Calculations on hexagonal V5Ni [P63/mmc] (applied [1-100]–[0001] shear of +3.6%) with AM05 yield a density of states within about 0.4 eV of the Fermi energy of 1.196 states/eV per atom.
Calculations on La2SbSe [Fd-3m] with OFR2 (remark: doubtful: differences from other cells or methods may come from unequal k-meshes, smearings or other settings) yield a density of states within about 0.4 eV of the Fermi energy of 0.470 states/eV per atom.